Calculated properties

Crystal	Symmetry	Case	Method	Result	measured
CsNa2Li2Cl5	Amm2, no. 38	-	r2SCAN meta-GGA	calculated Eg 5.6 eV	-
ZnHf(CN2)3	P-6c2	-	r2SCAN meta-GGA	calculated direct band gap 2.58 eV	-
Li2LaAs2	P-3m1, no. 164	-	DFT (PBE)	formation energy from the elements -0.9 eV/atom	-
LiAgIn2	Fm-3m, no. 225	-	r2SCAN meta-GGA	calculated Eg 0.0 eV	-
Bi2Ti2Po2S3	P-6m2, no. 187	wavelength: 633, thickness: 10	r2SCAN, for the best-conducting or the mean polarisation	first plasmon energy Ep (best-conducting or mean polarisation) 6.19 eV	-
MnNiGaGe2	P4/nmm, no. 129	-	r2SCAN, from the Fermi surface	mean free-carrier plasma frequency ωpl 4.07 eV	-
Ni7Cu2Be3Si2	R-3m, no. 166	-	DFT (PBEsol)	electron-phonon resistivity at 300 K along the direction of highest conductivity 13.22 micro-ohm cm; ratio of the largest to the smallest principal resistivity 2.51; electron-phonon resistivity at 77 K in the Ziman approximation 2.58 micro-ohm cm; phonon-limited (1/ρ)(dρ/dT) at T = 300 K 0.374 % per K; Drude transport lifetime τtr at T = 300 K 12.7 fs; PBEsol plasma energy 4.83 eV	-
Zn3SeS2	Pmn21	-	HSE06 hybrid DFT	calculated direct band gap 2.64 eV; crystallographic density Dx 4.48 g cm⁻³; ΔE vs. competing phases 8 meV atom⁻¹	-
TlIF	C2/m, no. 12	-	rev-vdW-DF2	formation energy from the elements -1.2 eV/atom	-
stannic sulfide	P-3c1, no. 165	-	HSE06 hybrid DFT	calculated Eg 2.4 eV	SnS2 (berndtite, P-3m1): band gap 2.1 eV
inverse perovskite Nd3InN	-	-	r2SCAN+rVV10	formation energy from the elements -1.1 eV/atom	-
KHg2Tl2	I4/mmm, no. 139	-	anisotropic Eliashberg theory in PBEsol	Tc obtained by solving the anisotropic Eliashberg equations 3.8 K	-